DFT results

## a-In–Ga–Zn–O with cation ratio In:Ga:Zn = 1:2:1, Ga atom (neighbours O at 1.90, 1.92, 2.06 and 2.12 Å; H at 1.60 Å; nearest metal Zn at 2.86 Å; 1.6 Å from the defect) at interstitial H (charge -1; as H on metal; nearest metals Ga at 1.6 Å, In at 2.1 Å, Zn at 2.9 Å, Zn at 3.4 Å and Zn at 3.4 Å)
HSE06 on r2SCAN geometries results
remark: such values missed their lab check; a learned potential made the glass; usually not the lowest form at this charge; includes a lasting rearrangement of the glass
⁷¹Ga quadrupolar coupling constant C_Q: 22.5 MHz
asymmetry ηQ of the quadrupole coupling tensor: 0.82

## amorphous In-Ga oxide (In:Ga = 1:1), Ga atom (bonded to 4 O; 3.63 Å from the defect) at an O vacancy holding one H (charge +1; as H on metal; the missing O was bonded to 3 In and 1 Ga; nearest metals Ga at 1.9 Å, In at 2.3 Å, In at 2.6 Å, In at 2.7 Å and Ga at 3.6 Å)
LAK on r2SCAN geometries results
remark: such values missed their lab check; a learned potential made the glass
⁷¹Ga quadrupolar coupling constant C_Q: 12.3 MHz

## amorphous Ga-Zn oxide (Ga:Zn = 2:1), Ga atom (bonded to 5 O at 1.84 to 2.25 Å), defect-free, quenched sample 4
HSE06 on r2SCAN geometries results
remark: such values missed their lab check; a learned potential made the glass
⁷¹Ga quadrupolar coupling constant C_Q: -9.8 MHz

## amorphous In-Ga oxide (In:Ga = 2:1), Ga atom (neighbours O at 1.83, 1.84 and 1.86 Å; H at 1.61 Å; nearest metal Ga at 3.06 Å; 1.61 Å from the defect) at an O vacancy holding two H (charge +2; as one H on metal and a hydroxyl; the missing O was bonded to 2 In and 2 Ga; nearest metals Ga at 1.8 Å, Ga at 1.9 Å, In at 2.7 Å, In at 3.2 Å and Ga at 3.5 Å)
LAK on r2SCAN geometries results
remark: such values missed their lab check; a learned potential made the glass; includes a lasting rearrangement of the glass
⁷¹Ga quadrupolar coupling constant C_Q: 13.1 MHz
asymmetry ηQ of the quadrupole coupling tensor: 0.52